DFT results

hexagonal Na₃P(10-11), top layer Na, then 2 Na, from the bulk band edges
functional: HSE06
IP: 2.82 eV

InTeCl in P21/c, (010) surface, ending in Cl over In, from the bulk band edges
functional: HSE06
IP: 7.32 eV

Ag1 B2 O16 S4(110) in P-1, top layer O, then a half-occupied layer of O, S (out of SO), O (out of SO), a half-occupied layer of O, O, B, S, O and O, from the bulk band edges
functional: r2SCAN
IP: 9.16 eV

As4 Cd1 Ga4 Se1(11-20) in R3m, top layer As4 Cd1 Ga4 Se1, then As4 Cd1 Ga4 Se1, from the bulk band edges
functional: HSE06
IP: 5.37 eV

Ag1 Al1 Se4 Si1(001) in I-4, top layer a half-occupied layer of Al, then 2 Se, from the bulk band edges
functional: r2SCAN+rVV10
IP: 5.97 eV

MgSb2O6 in P42/mnm, (110) surface, ending in 3 O over Mg2Sb4O6, from the bulk band edges
functional: HSE06
IP: 9.29 eV

Ba2 H1 N1(0001) in R-3m, top layer a half-occupied layer of H, then Ba, from the bulk band edges
functional: r2SCAN
IP: 3.57 eV

RbW3Cl9 in P-3, (10-10) surface, ending in 2 Cl over Cl, from the bulk band edges
functional: r2SCAN+U
IP: 6.54 eV